VY3O6 (space group Cmc21, No. 36)
functional: PBE+U
formation energy from the elements: -3.60 eV per atom

PbSnS2 (space group P4/mmm, No. 123), [110]–[001] shear strain: +3%
functional: PBEsol
computed energy band gap: 0.00 eV
measured: unstrained PbSnS2 (Pnma): optical gap 1.05 eV